## Ir2Ni3 (R-3m), (10-11) surface, 4.5 Å film
r²SCAN results
avg. NN distance rNN: 2.443 Å
slab thickness d between the centres of the outermost atoms: 3.668 Å
minimum interatomic distance: 2.396 Å

## AgPtCu10 (I4/mmm)
PBEsol results
average DOS within approximately ±0.4 eV of the Fermi level: 0.286 states/eV per atom
G_VRH: 50.51 GPa
polycrystalline Young's modulus (Hill): 138.0 GPa
highest Γ-point phonon frequency of the simulation cell: 252.2 cm-1
alloy formation enthalpy from the P4/mmm parent compounds AgCu5 and PtCu5: -0.044 meV atom⁻¹
polycrystalline Poisson's ratio ν (Hill average): 0.366